Simulation summary

Cu6Al (space group #166), (11-20) facet, 5.2 Å slab / DFT-r2SCAN / DOS within ~0.2 eV of EF 0.369 states/eV per atom
Nb3S4 (space group #164), 2D sheet, layer count 1 / vdW-DF / DOS within ~0.2 eV of EF 0.291 states/eV per atom